First-principles data

At the HSE06 ΔSCF on r2SCAN+rVV10 geometries level, an F atom (bonded to Si, and to Hf of the surface) of intact adsorbed SiMe3F on a-HfO2 functionalized with OH at 6.7 groups/nm² (coverage 0.84 per nm²) (remark: not checked against measurements; one small patch, and a learned potential made the glass) shows a core-level F 1s binding-energy shift (relative to F bonded to Si in gaseous SiMe3F) of -0.26 eV.